Calculated properties

L12-ordered Fe₃Pt(1 1 1) slab, 8.5 Å film
functional: DFT (PBE)
remark: doubtful: it includes the strain energy of another functional's geometry
surface energy σ: 2.05 J m⁻²

BiSbTe₃ (#10)
functional: HSE06 hybrid DFT
remark: doubtful: it includes the strain energy of another functional's geometry
alloy formation enthalpy from the R3̄m parent compounds Bi₂Te₃ and Sb₂Te₃: 1.084 meV/atom

ordered Hf₀.₅Zr₀.₅O₂(1 0 0) slab (#59), 3.5 Å film
functional: MACE-MPA-0 (machine-learned potential)
surface energy σ: 0.82 J m⁻²

cubic antiperovskite Ca3GeO (Pm-3m)
functional: PBEsol+D3
remark: doubtful
polycrystalline shear modulus in the Voigt-Reuss-Hill approximation: 56.69 GPa
Young's modulus E in the Hill approximation: 133.0 GPa
C11: 145.2 GPa
C12: 28.95 GPa
C44: 55.77 GPa
Poisson's ratio (Voigt–Reuss–Hill average): 0.173